Calculations on rhombohedral EuNi12B6 [R-3m, #166] with r2SCAN yield a width of hyperbolic range of 0.00 eV and a mean interband ε2 from 800 to 2500 nm of 44. Calculations on Zr3CoZn [C2/m] with r2SCAN yield a width of hyperbolic range of 0.00 eV and a mean interband ε2 from 800 to 2500 nm of 50. With r2SCAN, we obtain for trigonal BaYPd2Ga2 [P-3m1, #164] a width of hyperbolic range of 0.13 eV and a mean interband ε2 from 800 to 2500 nm of 29. Calculations on orthorhombic SrIrPtAl5 [Imm2, #44] with r2SCAN yield a width of hyperbolic range of 0.00 eV and a mean interband ε2 from 800 to 2500 nm of 33. With r2SCAN, we obtain for Sc4RhPt2Zn [R-3m] a width of hyperbolic range of 0.00 eV and a mean interband ε2 from 800 to 2500 nm of 35. Calculations on tetragonal Sr2Zn4In3Al [P-4m2, #115] with r2SCAN yield a width of hyperbolic range of 0.00 eV and a mean interband ε2 from 800 to 2500 nm of 21. With r2SCAN, we obtain for monoclinic Mg8Pd2Pt [C2/m, #12] a width of hyperbolic range of 0.00 eV and a mean interband ε2 from 800 to 2500 nm of 41. With r2SCAN, we obtain for orthorhombic Rh3Au2In8 [Cmmm, #65] a width of hyperbolic range of 0.00 eV and a mean interband ε2 from 800 to 2500 nm of 40. With r2SCAN, we obtain for tetragonal Na2PdIn8 [P4/mmm, #123] a width of hyperbolic range of 0.00 eV and a mean interband ε2 from 800 to 2500 nm of 61. Calculations on CoNiPt2 [Cmmm] with r2SCAN yield a width of hyperbolic range of 0.00 eV and a mean interband ε2 from 800 to 2500 nm of 42. With r2SCAN, we obtain for orthorhombic La2Zn2In3 [Cmcm, #63] a width of hyperbolic range of 0.00 eV and a mean interband ε2 from 800 to 2500 nm of 33. Calculations on monoclinic Sr2RhAg [P21/m, #11] with r2SCAN yield a width of hyperbolic range of 0.00 eV and a mean interband ε2 from 800 to 2500 nm of 27. Calculations on tetragonal Ca2Rh4Sb3As [P-4m2, #115] with r2SCAN yield a width of hyperbolic range of 0.00 eV and a mean interband ε2 from 800 to 2500 nm of 35. With r2SCAN, we obtain for tetragonal YMgPd2 [P4/mmm, #123] a width of hyperbolic range of 0.00 eV and a mean interband ε2 from 800 to 2500 nm of 28. Calculations on Sc5Rh4Cu [P4/mmm] with r2SCAN yield a width of hyperbolic range of 0.00 eV and a mean interband ε2 from 800 to 2500 nm of 40. With r2SCAN, we obtain for AcCuGa6 [P4/mmm] a width of hyperbolic range of 0.00 eV and a mean interband ε2 from 800 to 2500 nm of 49. With r2SCAN, we obtain for tetragonal Sr2Ag3Al4Sn [P-4m2, #115] a width of hyperbolic range of 0.00 eV and a mean interband ε2 from 800 to 2500 nm of 33. With r2SCAN, we obtain for tetragonal SrY4Ag5 [P4/mmm, #123] a width of hyperbolic range of 0.00 eV and a mean interband ε2 from 800 to 2500 nm of 28. Calculations on monoclinic Sc6Pt5Ge [P2/m, #10] with r2SCAN yield a width of hyperbolic range of 0.00 eV and a mean interband ε2 from 800 to 2500 nm of 36. With r2SCAN, we obtain for tetragonal PdPt4Zn5 [P4/mmm, #123] a width of hyperbolic range of 0.00 eV and a mean interband ε2 from 800 to 2500 nm of 14. With r2SCAN, we obtain for tetragonal SrPdAuGa2 [P4/nmm, #129] a width of hyperbolic range of 0.00 eV and a mean interband ε2 from 800 to 2500 nm of 42. With r2SCAN, we obtain for orthorhombic CaMg6Ga [Amm2, #38] a width of hyperbolic range of 0.00 eV and a mean interband ε2 from 800 to 2500 nm of 77. Calculations on orthorhombic SrCa2Ir [Cmcm, #63] with r2SCAN yield a width of hyperbolic range of 0.00 eV and a mean interband ε2 from 800 to 2500 nm of 22. With r2SCAN, we obtain for hexagonal Hf4C2BiAs [P-6m2, #187] a width of hyperbolic range of 0.00 eV and a mean interband ε2 from 800 to 2500 nm of 36.